amorphous 51.8ZrO2-20.5Ta2O5-27.7HfO2 (mol%) was studied in r2SCAN+rVV10 (remark: a learned potential made the glass), where its electronic dielectric constant ε_el equals 4.51 and its ε_static equals 21.2. a-C86Si14 (density 2.737 g/cm³) was studied in r2SCAN+rVV10 (remark: a learned potential made the glass; this method failed its lab check; its conductivities tend to be low), where its AF thermal conductivity at 600 K equals 2.06 W/m-K.